DFT results

We ran r²SCAN on Si3Ge (P-4m2) with Te on 1.04% of the Si sites (3.8×10²⁰ cm⁻³) (ordered alloy, periodic array of neutral dopants, site beside 2 Si and 2 Ge, at the undoped r2SCAN lattice, site symmetry mm2, no spin-orbit coupling) (remark: the same calculation in HSE06 missed its lab check; another form is close in energy, and other methods may prefer it) and found that its theoretical change in the band gap (undoped host with as many electrons in jellium) is -0.002 eV.